DFT results

| compound | space group | system | method | remark | result |
|---|---|---|---|---|---|
| clean Si(001) 2×1 | - | reaction In (second layer) + Si (top layer) → In (top layer) + Si (second layer) (direct exchange between the top two layers; the two bonded atoms swap places directly, with no adatom or vacancy to help), periodic surface cell, 2.36 nm² | r2SCAN+rVV10 | not checked against measurements; the surface rearranged as it relaxed | activation energy barrier (Ea) 1.06 eV; ΔE‡_rev 1.72 eV |
| gaseous Ir(OH)2⁺ | - | singlet, cation of: dihydroxoiridium | ωB97X-D3(BJ) | - | charge on the Ir atom from Hirshfeld population analysis (HPA) 0.58 e; Hirshfeld group charge of each hydroxido ligand 0.21 e |
| interstitial Cu in amorphous Pd80Si20 | - | inserted into the largest voids, then relaxed, average over sites | r²SCAN | not checked against measurements; a learned potential made the glass; some hops end in hardly any well | solution energy at the saddle point of the lowest-barrier hop, relative to bulk Cu 1.24 eV |
| Cu | Fm-3m | brittle cleavage along a (100) sheet of Sb solutes occupying Cu lattice sites, 1 Sb per 4 primitive in-plane unit cells (planar density 3.92 × 10¹⁴ cm⁻²), electrically neutral cell, fracture plane between layers initially 1.79 Å apart | r²SCAN | not checked against measurements | ideal work of separation to form two relaxed surfaces 2.25 J m⁻² |
| the gas-phase dissociative ionization e⁻ + GaBr2I → GaBrI + Br⁺ + 2 e⁻ | - | - | CCSD(T)//ωB97X-D3(BJ) | not checked against measurements | thermochemical threshold at 0 K 15.14 eV |
| reaction Ru(acac)3(g) + 9 H2O(g) → Ru(s) + 15 CO(g) + 39/2 H2(g) | - | acac: acetylacetonate | rev-vdW-DF2 | this method missed its lab check, putting depositions too far uphill | electronic energy change of the reaction, ΔE 24.21 eV; Gibbs free energy of reaction at 200 °C and 1 bar partial pressure of each gas 3.66 eV; Gibbs free energy of reaction at 300 °C and 1 bar partial pressure of each gas 0.33 eV; Gibbs free energy of reaction at 400 °C and 1 bar partial pressure of each gas -3.02 eV |
| N on O's site in amorphous Ga-Zn oxide (Ga:Zn = 5:1) | - | at an O site originally bonded to Ga at 1.85 Å, Ga at 1.85 Å, Ga at 1.89 Å | r²SCAN | a learned potential made the glass; not checked against measurements, and a related check on crystals missed; a single hole may be bound too weakly; one site in one model | effective Hubbard correlation energy U of the defect -0.82 eV |
| one Au atom on free-standing monolayer h-BN with a single B vacancy whose 3 rim atoms are replaced by O | - | - | rev-vdW-DF2 on r2SCAN+rVV10 geometries | not checked against measurements | cross-layer diffusion barrier starting at the landing site 3.27 eV |
| gas-phase reaction GaMe2(NCO) → GaMe2 + NCO | - | - | a collision-limit estimate on CCSD(T)//PBE0-D3(BJ) | not checked against measurements | log₁₀ of the upper-bound high-pressure-limit rate coefficient in s⁻¹ at 200 °C -32.5; log₁₀ of the upper-bound high-pressure-limit rate coefficient in s⁻¹ at 300 °C -23.6; log₁₀ of the upper-bound high-pressure-limit rate coefficient in s⁻¹ at 400 °C -17.4 |
| gas-phase dissociative electron attachment e⁻ + MgEt(NH2) → Mg(NH2) + C2H5⁻ | - | - | CCSD(T)//ωB97X-D3(BJ) | not checked against measurements | thermochemical threshold at 0 K 2.68 eV |
| Nd-doped polar orthorhombic HfO2 (Pca2₁) with Nd on 6.25% of cation sites and charge-compensating vacancies on 1.56% of O sites | - | cell relaxed to zero stress, single Hf30Nd2O63 SQS, all units switched together through Pbcm, oxygen penetrating the cation planes | HSE06 on r2SCAN+rVV10 geometries | not checked against measurements | transition-state energy for polarization switching, relative to the initial polar state 181.9 meV per formula unit |
| diamond-structure Ge (Fd-3m) in which In replaces 1.85% of the atoms (N_In = 8.1×10²⁰ cm⁻³) | - | neutral dopants in a periodic supercell, undoped r2SCAN lattice parameters, without SOC, CBM taken at L | HSE06 on r2SCAN geometries | not checked against measurements | VBM position above EF 0.363 eV; conduction band edge energy measured from the Fermi level 0.978 eV |
| BH2F adsorbed on Ir(211) | - | - | optB88-vdW//rev-vdW-DF2 | the same calculation in rev-vdW-DF2 missed its lab check on binding energies; a bond is so stretched that an adsorbate may be little more than its pieces; some starts fell apart, so it may be short-lived | adsorption free energy in the harmonic approximation at 200 °C and 10 Pa -0.03 eV; adsorption free energy in the harmonic approximation at 300 °C and 10 Pa 0.21 eV; adsorption free energy in the harmonic approximation at 400 °C and 10 Pa 0.46 eV |
| polar orthorhombic (Pca21) Hf0.5Zr0.5O2 with Y on 3.12% of the cation sites, Gd on 3.12% of the cation sites and compensating vacancies on 1.56% of the O sites | - | stress-free, one quasi-random Hf15Zr15YGdO63 cell, uniform polarization reversal with the polar and spacer layers swapping roles | r2SCAN+rVV10 | 4f levels left out | volume per cation at the transition state 33.87 Å^3; calculated energy gap (at the transition state) 4.06 eV |
| gaseous Ti(OEt)2 | - | name: diethoxotitanium | r2SCAN-D4//ωB97X-D3(BJ) | the singlet is spin-contaminated, so the true gap is probably about twice this | singlet–triplet electronic energy gap (ES − ET) 0.42 eV |
| wurtzite CdSe | P63mc | P on the Cd site (PCd) | HSE06 | spin-orbit coupling matters here, and is left out | (3+/+) defect level above the top of the valence band 0.38 eV; (3+/+) defect level below the bottom of the conduction band 1.20 eV |
| aqueous-phase Si–H bond breaking induced by OH⁻ in the Si(GeH3)2F–H cluster representing SiGe | - | plus 3 explicit H2O, etchant conc. 1 M, proceeding associatively | ωB97M-V/SMD//B3LYP-D4 | this method missed its lab check | effective activation Gibbs energy at 25 °C (maximum rise above the lowest preceding minimum, reactants included) 62.9 kJ mol⁻¹; log10 of the per-bond transition state theory rate in s⁻¹ at 25 °C in 1 M etchant 1.8 |
| C interstitial at the coincidence-site-lattice interface between RuAl(110) and N-terminated TiN(111) | - | solute coverage 1 atom per 1.64 nm², 13:21 coincidence cell, 11.3° rotation, TiN strained 1.7% and -1.2% | r²SCAN | this method missed its lab check; an idealized interface, with no sites tried inside the TiN; the host has moments that may be an artifact | Rice-Wang change in cleavage work per impurity atom (negative when embrittling), impurity left on the TiN side of the cleaved interface -0.22 eV; solute effect on work of separation, ΔW_sep per unit area, solute on the TiN cleavage surface -0.02 J m⁻² |
| an isolated pair of neutral Ca and I atoms | - | lowest electronic state found, relative to the separate atoms | scalar-relativistic MP2 | not checked against measurements | interaction energy ΔE_int at 0.6 Å 1048.9 eV; interaction energy ΔE_int at 0.7 Å 628.3 eV; interaction energy ΔE_int at 0.8 Å 403.4 eV; interaction energy ΔE_int at 0.9 Å 271.3 eV; interaction energy ΔE_int at 1 Å 187.5 eV; interaction energy ΔE_int at 1.1 Å 130.2 eV |
| hydroxylated wurtzite ZnO(0001) surface at a bridging OH coverage of 5.6 nm⁻² | - | band of the symmetric C-H stretch of CH3 bonded to Si (3 modes per cell) at the reacting site after the step O-H* + SiMe3(NMe2) → O-SiMe3* + HNMe2, supercell cross-section 1.1 nm² | PBEsol | not checked against measurements; the slab has an unscreened polarization field; the product may have lower forms | IIR per cell (E ⊥ surface) 1.9 km/mol |
| elementary step MoF2* + H* → MoF* + HF* on Mo(321) | - | - | harmonic transition-state theory on optB88-vdW//rev-vdW-DF2 | the same calculation in rev-vdW-DF2 missed its lab check on barriers; the path may rise further; only an estimate, as no saddle converged | log10 of the site-normalized forward rate constant in s⁻¹ at unit coverages, 200 °C -10.1; log10 of the site-normalized forward rate constant in s⁻¹ at unit coverages, 300 °C -6.2; log10 of the site-normalized forward rate constant in s⁻¹ at unit coverages, 400 °C -3.4; log10 of the reverse rate coefficient in s⁻¹ per surface site at 300 °C, for unit coverages of the reacting species 6.4 |
| clean TiN(100) surface | - | reaction MoO2Cl2 → MoO2Cl2* (between the inhibitors) at a full inhibitor layer of benzotriazole (bound by benzotriazole → C6H4N3* + ½ H2; 5.0 per nm²), less one molecule per cell,, 1.78 nm² surface unit cell, gas-phase pressure of 10 Pa | transition-state theory on rev-vdW-DF2//r2SCAN+rVV10 | not checked against measurements; from a constrained structure, not a true saddle; its electronic state is in doubt; the top may be a constrained point on the way into the layer; with estimated vibrations | Ea(from adsorbed state, 400 °C) in the Arrhenius rate law 1.20 eV; decadic logarithm of the rate coefficient in s⁻¹ for reaction out of the adsorbed state at 400 °C 1.9 |
| c-BP | - | As on the P site (AsP) | DD-RSH-CAM | - | sole stable charge state 0.00 e |
| amorphous form of InGaZnO4 | - | O atom (neighbours Ga at 1.86 Å (which has 4 O), Ga at 1.96 Å (5 O), Zn at 2.09 Å (4 O), In at 2.61 Å (5 O); 3.42 Å from the defect) at an O vacancy holding two H (charge +1; as H2; the missing O was bonded to 2 In and 1 Ga; nearest metals In at 2.1 Å, Ga at 2.3 Å, In at 3.0 Å, Ga at 3.7 Å and Ga at 3.8 Å) | r²SCAN | a learned potential made the glass; it may ionize in a larger cell; this form is never the stable one in HSE06 | s contribution to the local spin moment in the PAW sphere 0.007 electrons; atomic p spin population (PAW sphere) 0.027 electrons |